Relaxed structures from a DFT study of an As vacancy near the interface of HfO2 on GaAs(110)

They can include metastable forms and reference structures, such as a clean host or a free molecule. Learned potentials proposed many of the starting structures, and made any amorphous part.

A periodic cell (As95Ga96H8Hf78O156, charge -2, net moment 1 μB), relaxed in HSE06:
433
Lattice="11.3358 12.0234 0 -11.3358 12.0234 0 -0.0142 0.5917 27.5038" pbc="T T T"
As -4.287 12.136 0.014
As 7.054 12.138 0.023
Ga -3.134 14.3 0.098
Ga 8.213 14.297 0.115
As -10.098 12.131 0.311
As 1.257 12.126 0.311
As -4.453 16.398 0.278
As 6.906 16.4 0.288
Ga 2.843 14.066 0.445
As 1.339 16.059 0.441
As 1.319 4.041 0.47
Ga -2.634 10.372 0.485
Ga 8.695 10.365 0.487
Ga -8.512 14.073 0.461
Ga -2.815 6.158 0.645
Ga -8.681 10.157 0.571
Ga 2.671 10.15 0.577
Ga -2.834 18.175 0.63
As 1.296 8.079 0.73
As -3.99 8.311 0.66
As 7.33 8.307 0.66
As 1.287 20.103 0.722
Ga 2.632 6.026 0.808
Ga 2.633 18.054 0.796
As -1.522 2.183 2.233
Ga -5.489 12.218 2.218
Ga 5.861 12.212 2.231
As -1.523 14.201 2.191
Ga 0.014 0.232 2.421
As -7.028 10.248 2.375
As 4.318 10.243 2.388
Ga 0.021 12.253 2.41
As -7.047 14.146 2.446
As 4.309 14.143 2.429
Ga -5.677 16.198 2.421
Ga 5.672 16.2 2.424
Ga -0.013 4.083 2.525
As 4.312 6.206 2.531
Ga -5.63 8.246 2.514
Ga 5.702 8.234 2.529
Ga -0.022 16.106 2.463
As 4.327 18.236 2.504
As -1.373 6.139 2.586
As -1.375 10.251 2.567
As -1.384 18.158 2.565
As -1.381 22.271 2.57
Ga -0.072 8.203 2.723
Ga -0.083 20.222 2.71
Ga -2.816 14.187 4.31
Ga 2.88 10.241 4.427
Ga -8.47 10.256 4.41
As -9.913 12.25 4.45
As -4.262 12.205 4.372
As 1.439 12.237 4.435
As 7.09 12.201 4.387
Ga 8.53 14.192 4.362
As -4.262 16.175 4.434
As 1.471 16.181 4.414
As 7.082 16.18 4.442
As 1.452 4.159 4.514
Ga -2.851 6.159 4.533
Ga 2.862 6.183 4.537
As -4.227 8.204 4.512
As 7.101 8.195 4.528
Ga -2.836 10.231 4.527
Ga 8.501 10.219 4.536
Ga -8.417 14.195 4.494
Ga 2.925 14.186 4.458
Ga -2.86 18.178 4.517
Ga 2.863 18.215 4.492
As 1.475 8.212 4.583
As 1.474 20.241 4.559
As -1.395 14.209 6.337
As -1.411 2.194 6.426
As -7.093 10.232 6.438
Ga -5.653 12.221 6.406
Ga 5.697 12.196 6.413
Ga 0.039 16.204 6.41
Ga 0.023 0.201 6.495
As -1.395 6.189 6.505
As 4.263 6.177 6.547
Ga -5.677 8.227 6.484
Ga 5.674 8.194 6.528
As -1.382 10.204 6.505
As 4.26 10.207 6.46
Ga 0.032 12.214 6.467
As -7.082 14.214 6.536
As 4.275 14.191 6.492
Ga -5.649 16.2 6.478
Ga 5.682 16.194 6.469
As -1.385 18.213 6.467
As 4.281 18.216 6.494
Ga 0.026 20.227 6.543
As -1.387 22.232 6.518
Ga 0.037 4.18 6.56
Ga 0.033 8.198 6.575
As -4.211 12.201 8.383
As 7.116 12.185 8.414
Ga -2.806 14.215 8.355
As 1.466 16.217 8.398
Ga -2.87 6.214 8.464
As -4.26 8.235 8.476
As 7.098 8.207 8.523
Ga -8.509 10.241 8.464
Ga -2.782 10.201 8.524
Ga 2.846 10.204 8.49
Ga 8.556 10.191 8.55
As -9.935 12.235 8.53
As 1.416 12.199 8.504
Ga 2.847 14.186 8.495
Ga 8.509 14.21 8.458
As -4.217 16.216 8.462
As 7.081 16.209 8.48
Ga -2.812 18.225 8.466
Ga 2.87 18.224 8.511
As 1.452 20.223 8.526
As 1.425 4.209 8.629
Ga 2.9 6.188 8.621
As 1.455 8.177 8.561
Ga -8.484 14.215 8.585
As -1.34 14.231 10.327
Ga -5.67 12.241 10.359
Ga 5.685 12.184 10.402
Ga -5.712 16.237 10.432
Ga 0.071 16.235 10.389
As -1.429 2.183 10.504
Ga -0.162 4.246 10.547
As -1.502 6.266 10.475
Ga 5.605 8.175 10.502
Ga -5.707 8.261 10.462
As -1.327 10.154 10.531
As 4.207 10.201 10.516
As -7.127 10.254 10.467
As 4.239 14.171 10.508
Ga 5.627 16.192 10.476
As -1.391 18.216 10.454
As 4.269 18.237 10.531
Ga 0.093 8.142 10.617
Ga -11.267 12.248 10.632
Ga 0.028 12.203 10.561
As -7.089 14.224 10.577
Ga 0.058 20.194 10.552
As -1.322 22.222 10.553
As 4.202 6.176 10.679
H 0.318 4.409 12.246
As -4.053 12.196 12.206
Ga -2.829 14.304 12.236
As 7.291 12.198 12.277
Ga -3.027 6.25 12.398
As -4.284 16.219 12.444
As 1.524 16.193 12.356
Ga -2.947 18.249 12.355
As 7.023 8.234 12.484
As -4.355 8.271 12.474
Ga -2.773 10.135 12.506
Ga 2.689 10.073 12.514
Ga 8.576 10.119 12.544
Ga -8.598 10.308 12.479
Ga 8.52 14.313 12.538
As 7.009 16.218 12.485
As 1.525 7.894 12.611
As 1.391 12.179 12.638
As -9.821 12.423 12.628
Ga 2.896 14.139 12.602
Ga 2.955 18.184 12.641
As 1.486 20.19 12.566
Ga -8.447 14.678 12.715
Ga 2.884 5.478 13.001
Ga -5.645 12.127 13.946
Ga 5.627 12.054 13.937
Ga -0.11 4.494 14.002
As -1.313 14.351 14.177
Ga -0.025 16.516 14.177
As -1.703 6.285 14.413
Ga -0.154 8.229 14.353
As 4.12 10.182 14.436
As -7.183 10.265 14.406
As -1.637 18.302 14.37
Ga -0.134 20.254 14.402
As -1.289 2.404 14.493
Ga -5.727 8.269 14.526
Ga 11.218 12.293 14.487
Ga 5.704 8.262 14.58
Ga -0.196 12.219 14.585
As -6.911 14.091 14.632
As 4.327 14.07 14.584
Ga -5.503 16.123 14.609
Ga 5.659 16.186 14.55
As -1.552 10.207 14.678
As -1.477 22.273 14.665
As 4.258 18.222 14.751
As 4.498 6.13 14.949
O 1.235 5.207 15.055
H -2.373 14.382 15.257
O 1.106 17.033 15.496
O 6.42 11.635 15.611
O -4.835 11.706 15.62
H -4.766 8.465 15.745
H 6.653 8.592 15.791
O 6.998 16.149 15.976
O -4.152 16.035 16.08
O 0.396 8.051 16.276
O 0.425 20.046 16.308
O 0.148 0.598 16.449
O 0.121 12.736 16.48
Hf -6.977 11.926 16.625
Hf 4.364 11.917 16.631
Hf -3.003 5.567 16.732
Hf 1.533 6.257 16.656
Hf -2.898 17.601 16.707
Hf 1.638 18.301 16.793
O -1.711 16.059 17.048
O -2.678 7.932 17.222
O -2.642 19.87 17.188
Hf -1.085 9.067 17.322
Hf -1.089 21.074 17.32
Hf -0.991 2.235 17.359
O -2.335 3.765 17.381
O -4.78 6.304 17.434
Hf -4.088 11.628 17.39
Hf 7.223 11.562 17.37
O -8.587 10.746 17.488
O 2.714 10.753 17.488
O -8.282 13.214 17.458
O 3.085 13.211 17.49
O 5.86 13.182 17.479
Hf -0.904 14.349 17.526
O -4.768 18.234 17.475
O 2.805 4.923 17.605
O 3.156 7.492 17.564
O -5.548 13.152 17.574
O 8.519 13.271 17.591
O -2.855 13.484 17.603
Hf 6.94 14.856 17.62
O 2.962 16.923 17.64
O 3.291 19.512 17.635
Hf -4.572 14.835 17.675
O 0.134 5.566 17.823
O -5.94 10.496 17.784
O 5.351 10.501 17.809
O 8.976 10.619 17.817
O -2.32 10.722 17.796
O -6.343 15.806 17.814
Hf 4.596 5.952 17.86
O 5.127 15.788 17.903
Hf -10.045 12.188 18.032
Hf 4.674 17.954 18.015
O 1.018 2.496 18.108
Hf 1.3 12.203 18.065
O 1.09 14.492 18.197
O 0.476 17.707 18.208
Hf -8.231 15.072 18.331
Hf 3.212 15.054 18.377
Hf -7.609 9.299 18.478
Hf 3.67 9.271 18.46
O -2.608 5.953 18.731
O 0.047 10.421 18.706
O -2.572 17.924 18.721
O 0.058 22.457 18.685
Hf -3.886 7.579 18.915
Hf -3.911 19.529 18.872
O -0.545 0.981 19.028
O -0.694 7.914 19.037
O -0.529 12.978 19.101
O -0.746 19.982 19.075
O 5.226 7.723 19.163
O -6.033 7.763 19.237
O -4.031 11.818 19.493
O 7.285 11.798 19.475
Hf -0.756 5.845 19.562
Hf -1.961 11.687 19.615
Hf 9.353 11.724 19.559
Hf -0.761 17.948 19.648
O -0.877 3.6 19.749
O 7.164 15.218 19.669
O -4.204 15.256 19.653
O -0.924 15.528 19.677
O 7.579 9.241 19.802
O 2.141 9.043 19.86
O -3.642 9.3 19.856
O 2.153 21.105 19.864
O 2.185 3.782 20.001
O -9.419 12.745 19.962
O 1.917 12.715 19.991
O -7.035 14.198 20.035
O 2.243 15.8 20.033
O -6.474 17.234 19.973
O 4.921 17.268 19.993
O 4.321 14.177 20.055
O -7.127 10.373 20.212
O 4.168 10.363 20.205
Hf 0.667 2.43 20.378
Hf 0.151 9.114 20.369
Hf 0.701 14.46 20.406
Hf 0.153 21.19 20.37
Hf -5.048 10.503 20.621
Hf 6.254 10.485 20.589
O -4.083 6.854 20.828
O -4.1 18.82 20.786
Hf -2.55 3.44 20.919
O 8.979 13.312 20.94
Hf -2.567 15.428 20.919
O 0.657 6.367 20.997
O -2.377 13.288 20.974
Hf -5.851 15.501 20.961
Hf 5.528 15.482 20.952
O -1.194 10.59 21.103
O 0.65 18.418 21.094
O -1.232 22.637 21.066
O -1.952 5.351 21.205
Hf 5.239 6.809 21.177
Hf -7.857 12.63 21.216
Hf 3.474 12.618 21.241
O -1.943 17.316 21.238
Hf 5.269 18.853 21.243
O 3.293 19.099 21.447
Hf 2.258 5.16 21.549
O 3.28 7.066 21.466
O -5.915 12.127 21.585
O 5.41 12.116 21.582
Hf 2.267 17.198 21.561
O -1.293 8.057 21.706
Hf -8.221 9.174 21.734
Hf 3.113 9.164 21.732
O -1.29 20.094 21.688
O 5.271 8.832 21.844
O -6.052 8.847 21.878
O 0.168 1.286 22.055
O 0.924 3.675 22.11
O 0.161 13.327 22.075
O 0.908 15.723 22.108
O -4.135 16.35 22.105
O 7.216 16.373 22.11
O 1.137 8.901 22.23
O 4.098 16.289 22.244
O 1.135 20.954 22.233
O 7.509 10.84 22.302
O -3.81 10.859 22.325
O -7.269 16.27 22.254
O -8.278 11.071 22.547
Hf -3.157 6.279 22.57
O 3.049 11.061 22.562
O -8.434 13.866 22.61
O 2.888 13.885 22.605
Hf -3.186 18.285 22.558
O -5.419 14.344 22.721
O 5.931 14.346 22.701
Hf -2.153 21.614 22.731
O -2.021 3.005 22.841
Hf -2.139 9.591 22.753
Hf 9.675 12.94 22.838
Hf -1.664 12.942 22.871
O -2.031 15.025 22.851
Hf 0.187 7.243 23.058
O -5.481 18.534 23.133
Hf 0.187 19.28 23.061
O -5.469 6.524 23.175
O -3.596 8.285 23.346
O -3.604 20.292 23.307
O 1.754 5.887 23.37
Hf -5.084 12.28 23.382
Hf 6.259 12.267 23.365
O 1.783 17.932 23.386
O -1.355 6.057 23.626
O -1.37 18.1 23.617
Hf 0.976 2.389 23.716
Hf 0.967 14.434 23.727
O -1.309 11.159 23.807
O 10.019 11.159 23.782
Hf 5.794 8.645 23.868
Hf -5.534 8.656 23.907
O 3.525 8.847 23.945
O -7.814 8.862 23.952
O -3.434 13.166 24.034
O 7.908 13.162 24.011
Hf -7.121 15.052 23.973
Hf 4.224 15.063 23.957
Hf -3.762 15.209 23.992
Hf 7.591 15.208 23.992
O -1.081 8.605 24.192
O -1.106 20.639 24.187
O -5.796 10.611 24.291
O 5.541 10.601 24.276
O -3.53 5.322 24.473
Hf -7.914 11.371 24.541
Hf 3.431 11.37 24.549
O -6.74 12.97 24.496
O 4.603 12.97 24.471
O -3.544 17.345 24.459
O -0.609 1.451 24.585
O -0.602 13.479 24.608
O -9.622 12.416 24.663
O 1.727 12.424 24.672
O 2.413 3.214 24.843
O 3.988 5.045 24.776
O 2.424 15.246 24.836
O 4.006 17.066 24.79
O 0.176 4.243 24.916
O 0.179 16.269 24.896
O -5.427 15.57 25.016
O 5.92 15.564 25.006
O 0.885 7.282 25.165
Hf -5.535 17.715 25.159
Hf 5.817 17.711 25.18
O 0.867 19.311 25.169
Hf 2.014 5.251 25.282
O 0.956 9.871 25.348
Hf 2.027 17.278 25.283
O 0.935 21.896 25.341
Hf -1.532 5.09 25.381
Hf -0.024 11.675 25.399
Hf -1.534 17.117 25.359
Hf -0.045 23.696 25.386
O 5.69 7.628 25.527
O -5.644 7.625 25.557
Hf 2.549 8.538 25.671
Hf 2.53 20.57 25.669
O -2.531 3.372 25.786
O -2.536 15.406 25.779
Hf -0.601 8.577 26.09
Hf -0.62 20.599 26.081
O -7.936 10.322 26.308
O 3.418 10.313 26.312
O 3.102 6.768 26.427
O 3.098 18.803 26.416
O -1.595 6.784 26.577
O -1.324 10.433 26.605
O -1.609 18.8 26.565
O -1.341 22.46 26.598
H -7.459 14.642 26.814
H 3.891 14.625 26.796
H -4.898 8.835 26.964
H 6.415 8.843 26.968

A periodic cell (As95Ga96H8Hf78O156, charge -3), relaxed in HSE06:
433
Lattice="11.3358 12.0234 0 -11.3358 12.0234 0 -0.0142 0.5917 27.5038" pbc="T T T"
As -4.299 12.136 0.008
As 7.064 12.141 0.03
Ga -3.16 14.309 0.063
Ga 8.221 14.302 0.138
As -4.471 16.411 0.246
As -10.068 12.134 0.337
As 1.261 12.124 0.305
As 6.896 16.398 0.28
As 1.311 4.049 0.446
Ga 2.851 14.063 0.449
As 1.353 16.053 0.439
Ga -2.639 10.374 0.473
Ga 8.71 10.361 0.473
Ga -8.509 14.088 0.459
Ga -2.823 6.159 0.645
As 7.336 8.305 0.64
Ga -8.659 10.149 0.572
Ga 2.684 10.153 0.562
Ga -2.827 18.171 0.603
As 1.305 8.082 0.712
As -3.998 8.312 0.659
As 1.311 20.089 0.727
Ga 2.637 6.025 0.776
Ga 2.653 18.039 0.798
As -1.512 2.186 2.24
Ga -5.495 12.223 2.22
Ga 5.875 12.216 2.235
As -1.536 14.204 2.175
Ga 0.024 0.23 2.43
As -7.023 10.245 2.388
As 4.321 10.25 2.382
Ga 0.013 12.257 2.4
As 4.313 14.142 2.435
As -7.048 14.158 2.446
Ga -5.678 16.208 2.406
Ga 5.678 16.199 2.425
Ga -0.007 4.092 2.517
As 4.306 6.213 2.511
Ga -5.625 8.246 2.527
Ga 5.703 8.237 2.508
Ga -0.024 16.102 2.451
As 4.333 18.234 2.517
As -1.378 6.142 2.585
As -1.383 10.253 2.559
As -1.389 18.155 2.553
As -1.374 22.267 2.562
Ga -0.073 8.206 2.704
Ga -0.077 20.216 2.703
Ga -2.824 14.192 4.302
Ga 2.872 10.248 4.418
Ga -8.475 10.255 4.421
As -4.272 12.211 4.375
As 1.426 12.245 4.431
As 7.097 12.208 4.392
Ga 8.543 14.198 4.375
As -4.27 16.18 4.426
As 1.461 16.182 4.412
As 7.087 16.182 4.444
As 1.443 4.168 4.514
Ga -2.844 6.161 4.549
Ga 2.85 6.189 4.516
As -4.226 8.203 4.524
As 7.098 8.201 4.511
Ga -2.844 10.237 4.524
Ga 8.504 10.223 4.526
As -9.91 12.254 4.459
Ga -8.424 14.209 4.495
Ga 2.922 14.19 4.46
Ga -2.866 18.181 4.508
Ga 2.861 18.214 4.5
As 1.464 8.222 4.571
As 1.466 20.237 4.565
As -1.419 14.215 6.343
As -1.405 2.209 6.435
Ga -5.673 12.228 6.409
Ga 5.703 12.208 6.418
Ga 0.023 16.206 6.405
Ga 0.026 0.217 6.503
As -1.399 6.189 6.522
As 4.252 6.186 6.525
Ga -5.673 8.226 6.504
Ga 5.659 8.204 6.503
As -7.1 10.228 6.451
As -1.405 10.217 6.511
As 4.253 10.222 6.452
Ga 0.014 12.221 6.466
As -7.103 14.218 6.549
As 4.274 14.2 6.494
Ga -5.671 16.201 6.466
Ga 5.693 16.199 6.479
As -1.408 18.211 6.476
As 4.279 18.215 6.5
Ga 0.012 20.226 6.546
As -1.382 22.243 6.506
Ga 0.056 4.191 6.594
Ga 0.011 8.205 6.562
As -4.262 12.213 8.406
As 7.126 12.212 8.414
Ga -2.844 14.218 8.362
As 1.455 16.222 8.389
Ga -2.827 6.209 8.53
As -4.255 8.222 8.495
As 1.439 8.188 8.538
As 7.106 8.231 8.482
Ga -8.524 10.246 8.477
Ga -2.819 10.215 8.534
Ga 2.829 10.212 8.477
Ga 8.554 10.213 8.525
As -9.943 12.242 8.542
As 1.402 12.212 8.502
Ga 2.842 14.194 8.496
Ga 8.548 14.232 8.498
As -4.27 16.211 8.476
As 7.093 16.218 8.484
Ga -2.847 18.217 8.477
Ga 2.865 18.228 8.517
As 1.439 20.222 8.527
Ga 2.827 6.161 8.557
Ga -8.531 14.26 8.593
As 1.354 4.213 8.7
As -1.37 14.238 10.331
Ga 5.677 12.201 10.387
Ga -5.731 12.257 10.392
Ga 0.049 16.233 10.37
As -1.36 2.275 10.506
As -1.465 6.192 10.533
As 4.284 6.251 10.534
Ga -5.693 8.259 10.487
Ga 5.647 8.261 10.46
As -7.148 10.234 10.488
As -1.347 10.162 10.52
As 4.189 10.24 10.506
As 4.236 14.191 10.505
Ga -5.758 16.196 10.473
Ga 5.637 16.208 10.476
As -1.417 18.21 10.464
As 4.262 18.243 10.536
Ga 0.034 20.189 10.544
As -1.341 22.219 10.534
Ga 0.007 0.246 10.614
Ga 0.029 8.123 10.559
Ga 0.003 12.211 10.555
As -7.198 14.221 10.648
Ga 0.086 4.291 10.999
As -4.052 12.175 12.192
As 7.252 12.189 12.277
Ga -2.853 14.292 12.251
As 1.509 16.196 12.329
As -4.315 16.211 12.449
Ga -2.968 18.234 12.374
Ga -2.943 6.24 12.502
As -4.34 8.236 12.497
As 7.017 8.232 12.468
Ga -2.774 10.105 12.512
Ga 8.548 10.118 12.509
Ga -8.616 10.211 12.506
Ga 2.673 10.216 12.512
Ga 8.507 14.292 12.461
As 7.028 16.225 12.463
As 1.443 8.142 12.573
As 1.347 12.263 12.649
Ga 2.899 14.164 12.604
Ga 2.948 18.169 12.646
As 1.439 20.133 12.573
Ga 2.999 6.173 12.66
As -9.95 12.216 12.664
Ga -8.569 14.286 12.862
Ga 1.526 4.371 13.146
H -0.222 2.965 13.838
Ga 5.591 12.056 13.945
Ga -5.607 12.065 13.955
Ga -0.034 16.48 14.148
As -1.334 14.331 14.205
As -1.589 6.045 14.443
Ga -0.251 8.063 14.369
As -7.183 10.241 14.413
As 4.09 10.193 14.444
As -1.68 18.229 14.421
Ga -0.18 20.182 14.412
As -1.414 2.287 14.492
Ga -5.719 8.25 14.535
Ga 11.08 12.185 14.536
Ga -5.636 16.158 14.546
Ga 5.667 16.179 14.502
Ga 5.726 8.316 14.578
Ga -0.225 12.191 14.634
As -6.888 14.014 14.646
As 4.311 14.078 14.601
As -1.544 10.159 14.677
As 4.257 18.202 14.748
As -1.569 22.171 14.677
As 4.431 6.237 14.829
O 1.256 5.059 14.948
H -2.395 14.429 15.279
O 1.128 17 15.442
O 6.355 11.548 15.631
O -4.797 11.597 15.605
H -4.806 8.455 15.787
H 6.697 8.645 15.765
O 6.994 16.152 15.931
O -4.34 16.171 16.033
O 0.43 7.95 16.26
O 0.426 20.007 16.291
O 0.156 0.571 16.445
Hf 1.504 6.08 16.508
O 0.104 12.727 16.515
Hf -6.939 11.899 16.633
Hf -2.988 5.569 16.661
Hf 4.404 11.886 16.671
Hf -3.026 17.638 16.76
Hf 1.598 18.245 16.782
O -2.687 7.935 17.209
O -2.652 19.943 17.201
Hf -1.06 9.012 17.283
Hf 7.357 11.675 17.291
O -2.245 15.841 17.299
Hf -1.041 21.1 17.305
Hf -0.96 2.248 17.393
O -2.33 3.764 17.358
O 2.846 4.737 17.404
O -4.793 6.29 17.416
Hf -4.066 11.548 17.383
O 5.883 13.212 17.417
O 8.507 13.336 17.4
O -8.557 10.706 17.475
O 2.723 10.697 17.455
O -8.258 13.148 17.486
O -5.438 13.152 17.491
O 3.098 13.167 17.5
O -4.816 18.397 17.517
Hf -0.927 14.341 17.629
Hf -4.387 14.828 17.617
Hf 6.953 14.9 17.576
O 3.251 19.483 17.62
Hf 4.59 5.769 17.721
O 3.228 7.327 17.675
O -2.783 13.327 17.666
O 2.916 16.91 17.667
O 0.17 5.424 17.795
O -5.916 10.477 17.812
O -2.297 10.646 17.825
O 9.049 10.673 17.841
O -6.268 15.725 17.887
O 5.108 15.792 17.875
O 5.383 10.568 18.016
Hf -10.066 12.115 18.033
Hf 4.658 17.947 17.988
O 1.025 2.397 18.145
Hf 1.307 12.163 18.064
O 0.292 17.567 18.055
O 1.097 14.474 18.195
Hf -8.214 14.983 18.329
Hf 3.218 15.027 18.363
Hf 3.535 9.171 18.474
Hf -7.604 9.26 18.472
O 0.185 22.337 18.611
O -2.588 5.945 18.69
O 0.098 10.366 18.679
O -2.601 17.997 18.724
Hf -3.883 7.547 18.878
Hf -3.852 19.678 18.893
O -0.695 7.85 18.99
O 10.708 12.894 19.001
O -0.725 19.943 19.036
O -0.5 12.945 19.121
O -6.053 7.742 19.219
O 5.347 8.194 19.307
O 7.256 11.845 19.372
Hf -0.751 5.782 19.498
O -4.032 11.791 19.491
Hf -1.978 11.677 19.6
O -4.169 15.237 19.625
O 7.186 15.217 19.64
Hf -0.77 17.942 19.617
O -0.89 3.511 19.705
Hf 9.266 11.653 19.697
O -0.903 15.475 19.668
O 2.087 8.874 19.846
O -3.677 9.26 19.847
O 7.733 9.382 19.895
O -6.444 17.384 19.872
O 2.202 21.03 19.87
O 2.172 3.785 19.955
O -9.44 12.693 19.972
O 1.942 12.702 19.992
O 4.359 14.129 20.022
O -7.039 14.195 20.038
O 2.275 15.765 20.031
O 4.909 17.258 19.969
Hf 6.004 10.405 20.094
O -7.139 10.364 20.21
O 3.871 10.458 20.171
Hf 0.115 9.044 20.339
Hf 0.213 21.111 20.342
Hf 0.664 2.381 20.397
Hf 0.745 14.422 20.425
Hf -5.059 10.48 20.601
O -4.076 6.813 20.799
O -4.079 18.89 20.756
Hf -2.542 3.397 20.929
Hf -2.559 15.416 20.906
Hf 5.55 15.464 20.904
Hf -5.846 15.566 20.86
O 0.644 6.382 20.955
O -2.374 13.28 20.977
O 8.967 13.298 20.952
O 0.69 18.401 21.017
Hf 5.248 6.941 21.127
O -1.213 10.546 21.063
O -1.086 22.57 21.051
O -1.925 5.307 21.178
Hf -7.858 12.614 21.205
Hf 3.542 12.551 21.192
O -1.934 17.309 21.197
Hf 5.279 18.831 21.222
Hf 2.237 5.173 21.5
O 3.293 7.085 21.481
O 5.503 11.884 21.46
Hf 2.295 17.178 21.542
O 3.312 19.075 21.474
O -5.917 12.117 21.56
O -1.324 8.024 21.698
Hf -8.196 9.157 21.744
Hf 3.061 9.186 21.749
O -1.272 20.034 21.677
O 5.234 8.948 21.805
O -6.04 8.832 21.864
O -4.133 16.387 22.049
O 0.1 1.289 22.076
O 0.915 3.674 22.076
O 0.161 13.307 22.079
O 0.933 15.699 22.103
O 7.223 16.352 22.107
O 1.096 8.919 22.223
O -7.272 16.287 22.157
O 4.123 16.27 22.209
O 1.159 20.91 22.229
O -3.812 10.851 22.314
Hf -3.139 6.262 22.534
O 7.997 11.224 22.479
Hf -3.163 18.331 22.509
O -8.27 11.061 22.555
O 3.065 11.075 22.589
O 2.906 13.844 22.562
O -8.467 13.868 22.564
O 5.928 14.266 22.585
O -5.418 14.376 22.635
Hf -2.142 9.59 22.734
Hf -2.046 21.639 22.733
O -2.033 15.041 22.84
O -2.021 2.967 22.852
Hf 9.581 12.846 22.902
Hf -1.671 12.956 22.879
Hf 0.174 7.238 23.042
Hf 0.207 19.247 23.048
O -5.464 18.599 23.064
O -5.454 6.519 23.157
O -3.594 20.394 23.232
O 1.732 5.881 23.33
O -3.588 8.275 23.325
Hf -5.083 12.292 23.342
Hf 6.351 12.253 23.253
O 1.774 17.891 23.359
O -1.347 6.044 23.61
O -1.362 18.071 23.584
Hf 0.917 2.392 23.704
Hf 1 14.4 23.716
Hf 5.804 8.674 23.815
O -1.311 11.164 23.793
O -1.083 23.136 23.786
Hf -5.515 8.661 23.889
O -7.788 8.848 23.947
O 3.531 8.858 23.928
Hf 4.234 15.033 23.896
Hf -7.14 15.072 23.876
Hf -3.791 15.243 23.934
O -3.451 13.197 24.01
Hf 7.634 15.222 24.025
O 7.882 13.219 24.136
O -1.084 8.604 24.18
O 5.614 10.627 24.204
O -1.072 20.593 24.186
O -5.785 10.623 24.272
O -6.735 12.993 24.435
O 4.661 12.981 24.429
O -3.561 17.376 24.409
O -3.514 5.341 24.471
Hf -7.891 11.379 24.538
Hf 3.487 11.409 24.542
O -0.628 1.431 24.628
O -0.588 13.479 24.607
O 3.981 5.079 24.679
O -9.588 12.437 24.674
O 1.75 12.421 24.675
O 4.004 17.071 24.744
O 2.413 3.227 24.782
O 2.453 15.231 24.81
O 0.173 4.239 24.898
O 5.913 15.567 24.938
O 0.19 16.259 24.906
O -5.457 15.59 24.954
O 0.89 7.281 25.144
Hf -5.547 17.74 25.104
Hf 5.81 17.714 25.142
Hf 2.018 5.252 25.24
O 0.911 19.29 25.155
O 0.957 9.868 25.339
Hf -1.532 17.106 25.33
Hf 2.041 17.268 25.271
Hf -1.522 5.113 25.383
Hf -0.011 11.672 25.388
O 0.979 21.871 25.366
Hf 0.015 23.704 25.411
O -5.639 7.628 25.536
O 5.705 7.649 25.478
Hf 2.558 8.549 25.652
O -2.568 15.421 25.743
Hf 2.571 20.558 25.672
O -2.518 3.407 25.808
Hf -0.596 8.583 26.077
Hf -0.581 20.592 26.079
O -7.904 10.321 26.307
O 3.441 10.32 26.294
O 3.115 6.767 26.396
O 3.125 18.782 26.422
O -1.59 18.785 26.546
O -1.592 6.8 26.58
O -1.322 10.438 26.593
O -1.317 22.442 26.597
H 3.895 14.622 26.797
H -7.47 14.675 26.802
H 6.427 8.842 26.942
H -4.913 8.829 26.968
